First-principles data

r2SCAN meta-GGA run on Sr2CmRuO6 (space group P21/c) finished: quadrupole coupling size (Ru) = 7.19 MHz, highest NQR line (Ru) = 2.09 MHz
r2SCAN+U run on Ba2LaCu2CoO7 (space group Pmmm, #47) finished: quadrupole coupling size (La) = 58.5 MHz, highest NQR line (La) = 12.5 MHz, field gradient Vzz (Cu) = -9.93 ×10²¹ V/m², field gradient's asymmetry (Cu) = 0.02, quadrupole coupling size (Cu) = 52.8 MHz, highest NQR line (Cu) = 26.4 MHz
r2SCAN meta-GGA run on V2FeNiIr2Al2 (space group P-4m2, #115) finished: quadrupole coupling size (Al) = 1.72 MHz, highest NQR line (Al) = 0.499 MHz
r2SCAN meta-GGA run on La2Rh5B4 (space group Fmmm) finished: quadrupole coupling size (B) = 0.521 MHz, highest NQR line (B) = 0.280 MHz